Computed values

Crystal & Symmetry & Functional & E − E(Cmcm) [meV atom⁻¹] \\
\hline
cubic GeS & Fm-3m & rev-vdW-DF2 & 5.76 \\